DFT results

DD-RSH-CAM run on AlInP2 (space group P-4m2, No. 115), silver substituting for aluminum finished: distance from the Ag atom to its nearest neighbour, P (charge -2) = 2.50 Å, displacement of the Ag atom from the lattice site (charge -2) = 0.01 Å